Relaxed structures from a DFT study of the gas-phase protolysis Al(CH3CH(CH3)O)(CH3)2 + CH3CH2OH → Al(CH3CH2O)(CH3)2 + CH3CH(CH3)OH

They can include metastable forms and fragments. Learned potentials proposed many of the starting structures.

The products' complex (1 Al, 7 C, 19 H and 2 O atoms, singlet), relaxed in ωB97X-D3(BJ):
29
pbc="F F F"
Al 0.887 0.777 0.458
C 2.475 -0.011 -0.381
H 2.325 -0.222 -1.454
H 3.349 0.66 -0.306
H 2.769 -0.961 0.099
C 0.762 0.948 2.411
H -0.229 1.308 2.741
H 0.976 0.013 2.96
H 1.496 1.691 2.771
C -2.521 -1.916 0.368
H -3.234 -1.092 0.196
H -2.343 -2.434 -0.588
H -2.992 -2.623 1.067
C -1.215 -1.403 0.949
H -1.402 -0.866 1.894
C -0.182 -2.491 1.173
H 0.754 -2.067 1.565
H -0.56 -3.223 1.903
H 0.038 -3.013 0.229
O -0.62 -0.454 0.02
C -0.231 1.761 -2.81
H 0.025 2.178 -3.798
H -1.329 1.789 -2.703
H 0.091 0.707 -2.79
C 0.433 2.549 -1.686
H 1.532 2.526 -1.83
H 0.131 3.611 -1.752
O 0.079 2.052 -0.419
H -1.266 0.206 -0.285
